We ran r2SCAN+rVV10 on the band of the rock of CH3 bonded to C (the lower in wavenumber of 2 such; 2 modes per cell) at the reacting site after the step O-H* + Hf(MeCp)2Me(OMe) → O-Hf(MeCp)2(OMe)* + CH4 on SiO2(101) (α-cristobalite, 4.9 single silanols/nm²) (computational cell 1.6 nm² in area) (remark: the product may have lower forms) and found that its participation of the named motion in the band is 65 %.
We ran r2SCAN+rVV10 on the band of the wag of NH2 bonded to Si (mixed with the Si-N stretch of NH2 bonded to Si; 4 modes per cell) on Si(100)-(2×1), with one NH2 and one H on each dimer, and every NH2 on the same side of the row (1.2 nm² cell) and found that its participation of the named motion in the band is 68 %.